PBEsol+DMFT predicts that Ga replacing Sn in Heusler MnCo2Sn (sublattice concentration 1/8) has a largest local d moment surviving at long times in the paramagnet of 3.587 Bohr magnetons and a maximum instantaneous local moment of a d shell of 3.730 Bohr magnetons.

PBEsol+DMFT predicts that Ta2FeB2 (space group P4/mbm, tetragonal) has a largest local d moment surviving at long times in the paramagnet of 1.579 Bohr magnetons and a maximum instantaneous local moment of a d shell of 2.147 Bohr magnetons.

PBEsol+DMFT gives a neutral Sr monovacancy in Sr2MoAlO6 (space group Fm-3m, cubic) (40 atoms per supercell) a largest local d moment surviving at long times in the paramagnet of 0.339 Bohr magnetons and a maximum instantaneous local moment of a d shell of 1.593 Bohr magnetons.

PBEsol+DMFT gives CaNi4Sb2 (space group P42/mnm, tetragonal) a largest local d moment surviving at long times in the paramagnet of 0.131 Bohr magnetons, a maximum instantaneous local moment of a d shell of 0.981 Bohr magnetons and a mass enhancement factor of 1.539.

PBEsol+DMFT gives LaTiPt2Zn (100) (space group I-4m2, tetragonal) (4.0 Å slab) a largest local d moment surviving at long times in the paramagnet of 0.568 Bohr magnetons, a maximum instantaneous local moment of a d shell of 1.686 Bohr magnetons and a mass enhancement factor of 1.340.

PBEsol+DMFT predicts that Hf2CrRh (space group P4/mmm, tetragonal) has a largest local d moment surviving at long times in the paramagnet of 0.972 Bohr magnetons, a maximum instantaneous local moment of a d shell of 2.192 Bohr magnetons and a mass enhancement factor of 1.708.

PBEsol+DMFT predicts that Ta replacing Ti in TiAu2 (space group I4/mmm, tetragonal) (sublattice concentration 1/9) has a largest local d moment surviving at long times in the paramagnet of 0.463 Bohr magnetons and a maximum instantaneous local moment of a d shell of 1.696 Bohr magnetons.

PBEsol+DMFT predicts that Cu replacing Co in Heusler NbCo2Al (6.25% Cu doping) has a largest local d moment surviving at long times in the paramagnet of 0.639 Bohr magnetons and a maximum instantaneous local moment of a d shell of 1.715 Bohr magnetons.

PBEsol+DMFT predicts that NbCo3 (space group R-3m, rhombohedral) has a largest local d moment surviving at long times in the paramagnet of 0.251 Bohr magnetons, a maximum instantaneous local moment of a d shell of 1.734 Bohr magnetons and a mass enhancement factor of 1.517.

PBEsol+DMFT gives a neutral Co-on-Mn antisite defect in MnCo2Ga3 (space group P4/mmm, tetragonal) (24 atoms per supercell) a largest local d moment surviving at long times in the paramagnet of 2.857 Bohr magnetons and a maximum instantaneous local moment of a d shell of 3.166 Bohr magnetons.

PBEsol+DMFT predicts that CoPt4Ni4 (100) (space group I4/mmm, tetragonal) (4.0 Å slab) has a largest local d moment surviving at long times in the paramagnet of 1.950 Bohr magnetons and a maximum instantaneous local moment of a d shell of 2.099 Bohr magnetons.

PBEsol+DMFT predicts that La3Ni2N3P2 (space group I4/mmm, tetragonal) has a largest local d moment surviving at long times in the paramagnet of 0.019 Bohr magnetons, a maximum instantaneous local moment of a d shell of 0.782 Bohr magnetons and a mass enhancement factor of 1.026.

PBEsol+DMFT predicts that Mn2CoAl2B2 (100) (space group Cmmm, orthorhombic) (7.1 Å slab) has a largest local d moment surviving at long times in the paramagnet of 3.098 Bohr magnetons and a maximum instantaneous local moment of a d shell of 3.355 Bohr magnetons.

PBEsol+DMFT predicts that ScMn3S4 (space group Pm-3m) (remark: not the ground state) has a largest local d moment surviving at long times in the paramagnet of 4.332 Bohr magnetons and a maximum instantaneous local moment of a d shell of 4.387 Bohr magnetons.

PBEsol+DMFT gives a neutral Ru monovacancy in K2NbRuO6 (space group Fm-3m, cubic) (40 atoms per supercell) a largest local d moment surviving at long times in the paramagnet of 1.401 Bohr magnetons and a maximum instantaneous local moment of a d shell of 2.058 Bohr magnetons.

PBEsol+DMFT gives Sc4TiAl3 (space group P4/mmm) a largest local d moment surviving at long times in the paramagnet of 1.923 Bohr magnetons and a maximum instantaneous local moment of a d shell of 2.319 Bohr magnetons.

PBEsol+DMFT predicts that a neutral Ni-on-Fe antisite defect in FePd2Ni5 (space group Pbam, orthorhombic) (32 atoms per supercell) has a largest local d moment surviving at long times in the paramagnet of 2.781 Bohr magnetons and a maximum instantaneous local moment of a d shell of 2.930 Bohr magnetons.

PBEsol+DMFT predicts that P substituting for O (2-fold site) in CuSiO3 (space group Pmma) (1 in 18) (remark: not the ground state) has a largest local d moment surviving at long times in the paramagnet of 0.865 Bohr magnetons and a maximum instantaneous local moment of a d shell of 0.971 Bohr magnetons.

PBEsol+DMFT predicts that MgNi2In4 (10-11) (space group R-3m, rhombohedral) (11.1 Å slab) has a largest local d moment surviving at long times in the paramagnet of 0.044 Bohr magnetons, a maximum instantaneous local moment of a d shell of 0.933 Bohr magnetons and a mass enhancement factor of 1.110.

PBEsol+DMFT predicts that Cr substituting for Cu in Cu2CdGeTe4 (space group I-42m) (1 in 8) has a largest local d moment surviving at long times in the paramagnet of 4.670 Bohr magnetons and a maximum instantaneous local moment of a d shell of 4.708 Bohr magnetons.

PBEsol+DMFT predicts that a neutral Cu monovacancy (6-fold site) in copper iron diselenide (CuFeSe2) (space group P-42m, tetragonal) (32 atoms per supercell) has a largest local d moment surviving at long times in the paramagnet of 2.440 Bohr magnetons and a maximum instantaneous local moment of a d shell of 2.767 Bohr magnetons.

PBEsol+DMFT predicts that ZrTiSn (100) (space group I4/mmm, tetragonal) (7.9 Å slab) has a largest local d moment surviving at long times in the paramagnet of 0.954 Bohr magnetons, a maximum instantaneous local moment of a d shell of 1.870 Bohr magnetons and a mass enhancement factor of 1.441.

PBEsol+DMFT gives ZrCoSi (010) (space group Pnma, orthorhombic) (7.6 Å slab) a largest local d moment surviving at long times in the paramagnet of 0.288 Bohr magnetons, a maximum instantaneous local moment of a d shell of 1.450 Bohr magnetons and a mass enhancement factor of 1.248.

PBEsol+DMFT gives ZrTi3Fe2As3 (space group Amm2, orthorhombic) a largest local d moment surviving at long times in the paramagnet of 1.235 Bohr magnetons, a maximum instantaneous local moment of a d shell of 2.037 Bohr magnetons and a mass enhancement factor of 2.696.

PBEsol+DMFT predicts that MnRuNiAl (space group F-43m, cubic) has a largest local d moment surviving at long times in the paramagnet of 3.393 Bohr magnetons and a maximum instantaneous local moment of a d shell of 3.592 Bohr magnetons.

PBEsol+DMFT predicts that Y2Pd2Cu3 (100) (space group C2/m, monoclinic) (13.3 Å slab) has a largest local d moment surviving at long times in the paramagnet of 0.013 Bohr magnetons, a maximum instantaneous local moment of a d shell of 0.636 Bohr magnetons and a mass enhancement factor of 1.001.

PBEsol+DMFT predicts that the (010) surface of Y2CrMoCSi2 (space group Cm) (5.6 Å film) has a largest local d moment surviving at long times in the paramagnet of 3.353 Bohr magnetons and a maximum instantaneous local moment of a d shell of 3.628 Bohr magnetons.

PBEsol+DMFT gives Cr substituting for Cd in stannite Cu2CdGeSe4 (space group I-42m) (1 in 4) a largest local d moment surviving at long times in the paramagnet of 4.583 Bohr magnetons and a maximum instantaneous local moment of a d shell of 4.633 Bohr magnetons.

PBEsol+DMFT gives LiCa2TcH6 (space group Fm-3m) a largest local d moment surviving at long times in the paramagnet of 0.000 Bohr magnetons and a maximum instantaneous local moment of a d shell of 1.318 Bohr magnetons.

PBEsol+DMFT gives A15 V3Al a largest local d moment surviving at long times in the paramagnet of 0.453 Bohr magnetons and a maximum instantaneous local moment of a d shell of 1.934 Bohr magnetons.

PBEsol+DMFT gives a neutral Co monovacancy in Fe4CoPd2Ni (space group P4/mmm, tetragonal) (32 atoms per supercell) a largest local d moment surviving at long times in the paramagnet of 2.512 Bohr magnetons and a maximum instantaneous local moment of a d shell of 2.748 Bohr magnetons.

PBEsol+DMFT gives S replacing O (next to 3 Ni) in Ni3Zn2O8 (space group C2/m, monoclinic) (12.5% S doping) a largest local d moment surviving at long times in the paramagnet of 0.954 Bohr magnetons and a maximum instantaneous local moment of a d shell of 1.381 Bohr magnetons.